Simulation summary

Compound; Space group; System; Functional; Remark; Result
Co3Sc2Si; P6_3/mmc; silicon-site germanium (Ge_Si), 1 in every 6 substituted; hybrid DFT (HSE06); -; density of states within about 0.4 eV of the Fermi level 0.411 states/eV per atom
Ti4C2SbP(11-20) surface; P-6m2; t_film = 7.9 Å; DFT (PBEsol); -; work function 4.1 eV
VMoC2(10-10) surface; P-3m1; t_film = 9.9 Å; HLE17; -; work function 5.3 eV
Y2CaSe4(1 1 0) surface; Imma; t_film = 8.7 Å; r²SCAN+rVV10; -; electron affinity 3.4 eV
beta-K2SO4-type barium orthosilicate; -; silicon-site vanadium, 1 in every 4 substituted; r²SCAN+rVV10; -; "net spin moment of the cell 1 μB; largest spin moment on one atom 0.716 μB"
AlAu4P10; R3m; neutral gold monovacancy (V_Au) (4-fold site), relative to the pure elements, supercell of 30 atoms; DFT (r2SCAN); -; formation energy 1.4 eV
palmierite-type Nb2Ba3O8; -; -; hybrid DFT (HSE06); -; theoretical band gap 6.2 eV
ordered In0.5Ga0.5S0.5Se0.5; Cm; -; rev-vdW-DF2; -; electron effective mass 0.24 m_e
GaCu3Mg2; P6_3/mmc; gallium-site tin (Sn_Ga), 16.7% Sn substitution; DFT (PBEsol); -; density of states within about 0.4 eV of the Fermi level 0.261 states/eV per atom
MnS2; -; sheet; DFT (LDA); doubtful: the moment doesn't fit the electron count, so bands are partly filled on this k-mesh; largest spin moment on one atom 2.916 μB
YLa4Se5(1 1 0) surface; I4/mmm; t_film = 8.9 Å; DFT (LDA); -; density of states within about 0.2 eV of the Fermi level 0.479 states/eV per atom
Ga2GeO5; Pnnm; -; hybrid DFT (HSE06); -; "theoretical widest gap near the Fermi level 4.494 eV; theoretical gap between filled and empty levels 4.494 eV"
LaRuNAs; P4/nmm; -; HSEsol; -; density of states within about 0.2 eV of the Fermi level 0.240 states/eV per atom
WTaSe2Te2; P3m1; selenium-site chlorine (Cl_Se) (site 2 of 4), 1 in every 12 substituted; rVV10; -; density of states within about 0.4 eV of the Fermi level 0.434 states/eV per atom
Sn2Zn3Au2; P6_3/mmc; tin-site gallium (Ga_Sn), 1 in every 12 substituted; DFT (PBEsol); -; substitution energy -0.1 eV
Mn2Au4Pd3; C2/m; -; AM05; not the ground state; "density of states within about 0.4 eV of the Fermi level 0.454 states/eV per atom; spin polarisation near the Fermi level -27.39 %; largest spin moment on one atom 3.927 μB"
Sn3Ge3Si8; R3m; germanium-site arsenic (As_Ge) (site 3 of 3), 1 in every 9 substituted; r²SCAN+rVV10; -; substitution energy 0.6 eV
GaPdMg(1 0 0) surface; Pnma; t_film = 11.6 Å; HSEsol; -; theoretical band gap 0.0 eV
Zr6RuPt2Si6; Immm; -; vdW-DF2; -; density of states within about 0.4 eV of the Fermi level 0.607 states/eV per atom
ordered MgIn0.75Ga0.25(1 1 0) surface; P4/mmm; t_film = 9.1 Å; HSE12; -; density of states within about 0.2 eV of the Fermi level 0.360 states/eV per atom
Zn11NiMg; P-1; neutral oxygen in an interstitial position (O_i), supercell of 26 atoms; optB88-vdW; -; density of states within about 0.4 eV of the Fermi level 0.290 states/eV per atom
Al3BN2P2; P3m1; neutral phosphorus monovacancy (V_P) (3-fold site), relative to the pure elements, supercell of 32 atoms; DFT (PBEsol); -; formation energy 4.1 eV
CdGa2Se2Te2; P1; Pb substituting for Ga (site 1 of 2), 25% Pb; DFT (r2SCAN); -; "lattice constant a 5.996 Å; lattice constant b 5.991 Å; lattice constant c 7.274 Å; mean distance from the doped site to its 4 nearest neighbours 2.936 Å; change in volume per atom 3.610 %"
Ta4Rh5In; P4/mmm; (101) surface, 8.5 Å film; DFT (PBEsol); -; surface energy 2.7 J/m2